At the hybrid DFT (HSE06) level, CoTi3Hf3Sb2 [#189] (lattice fixed to that of Hf3Zr3CoSb2) shows a mean density of states in a window of roughly ±0.2 eV centred on E_F of 0.566 states/eV per atom. At the optB88-vdW level, ordered Ti0.5Hf0.5N [#166] shows a mean density of states in a window of roughly ±0.2 eV centred on E_F of 0.410 states/eV per atom and an avg. Fermi velocity v_F of 6.121 10⁵ m/s. At the DFT (PBEsol) level, Cu3Pd5 [#107] (lattice fixed to that of Ag5Cu3) shows a mean density of states in a window of roughly ±0.2 eV centred on E_F of 1.154 states/eV per atom, a Hill shear modulus of 40.12 GPa, a polycrystalline Young's modulus (Hill) of 107.5 GPa, a stiffness matrix element C11 of 144.2 GPa, a stiffness matrix element C12 of 91.81 GPa and a stiffness matrix element C13 of 100.0 GPa. According to DFT (PBEsol), Ti2S3 [R-3c] has a mean density of states in a window of roughly ±0.2 eV centred on E_F of 0.730 states/eV per atom. According to DFT (r2SCAN), PtB [#141] has a mean density of states in a window of roughly ±0.2 eV centred on E_F of 0.442 states/eV per atom. According to DFT (r2SCAN), WLi6 [Fm-3m] (remark: doubtful: a missing or small moment may come from starting with too little spin, or none) has a mean density of states in a window of roughly ±0.2 eV centred on E_F of 1.438 states/eV per atom, a Hill shear modulus of 11.11 GPa, a polycrystalline Young's modulus (Hill) of 28.54 GPa, a stiffness matrix element C11 of 32.33 GPa, a stiffness matrix element C12 of 16.97 GPa and a stiffness matrix element C44 of 14.23 GPa. At the DFT (PBEsol) level, CrC [#225] shows a mean density of states in a window of roughly ±0.2 eV centred on E_F of 1.098 states/eV per atom, an avg. Fermi velocity v_F of 2.819 10⁵ m/s, a near-E_F spin polarization of 36.15 % and a largest single-site spin moment (m_max) of 0.662 Bohr magnetons. According to DFT (r2SCAN), AlSi4Mo5 [#123] has a mean density of states in a window of roughly ±0.2 eV centred on E_F of 1.065 states/eV per atom. At the DFT (LDA) level, A15 SnV3 [#223] (uniaxial strain ∥ [111]: -3.6%, transverse dimensions constant) shows a mean density of states in a window of roughly ±0.2 eV centred on E_F of 1.511 states/eV per atom. At the PBEsol+SOC level, Ta2Ru [P-3m1] shows a mean density of states in a window of roughly ±0.2 eV centred on E_F of 0.425 states/eV per atom. According to DFT (LDA), Cu8Pd [#139] (uniaxial [001] strain of +1.2%) (remark: doubtful: the k-mesh, or the interpolation on it, may be too coarse) has a mean density of states in a window of roughly ±0.2 eV centred on E_F of 0.282 states/eV per atom. At the DFT (PBEsol) level, NdNaO2 [#166] (at 3 GPa) shows a mean density of states in a window of roughly ±0.2 eV centred on E_F of 1.065 states/eV per atom, an avg. Fermi velocity v_F of 0.715 10⁵ m/s, a near-E_F spin polarization of 100 % and a largest single-site spin moment (m_max) of 2.834 Bohr magnetons.